Crystal & Space group & Method & Result \\
\hline
Y2CF2 & P-3m1 & DFT-r2SCAN & heat of formation -2.7 eV/atom \\
Hf$_{3}$Co$_{8}$Cu & R3m & DFT-r2SCAN & calculated bandgap energy 0.0 eV \\